First-principles data

With RPBE//r2SCAN+rVV10, we obtain for the reaction Li* + NMe3(g) → Li(NMe3)* at a top Li atom (originally bonded to 5 F) on LiF(100) (periodic surface cell, 1.18 nm² in area) (remark: not checked against measurements) a ligand uptake energy (negative = exothermic) of 0.11 eV. With rev-vdW-DF2//r2SCAN+rVV10, we obtain for the reaction Pb* + F* + Si(CH3)3(OCH3)(g) → Pb(OCH3)* + SiF(CH3)3(g) at a top Pb atom (originally bonded to 7 F) on (111) face of β-PbF<sub>2</sub> (periodic surface cell, 1.35 nm² in area) (remark: not checked against measurements) a ligand uptake energy (negative = exothermic) of 0.59 eV.